DFT results

SevenNet-0 (machine-learned potential) gives a H atom occupying an O lattice site (next to 3 In and 1 Zn) in GaInO$_4$Zn (space group R3m, No. 160) (1 in 16) an energy of substitution of 3.79 eV.
RPBE gives hcp Ag(0001) surface (space group P6$_3$/mmc, No. 194) (4.7 Å film) a work function φ of 4.39 eV. Experiment gives Ag (phase not stated) a work function of 4.26 eV (relatively uncertain, photoemission).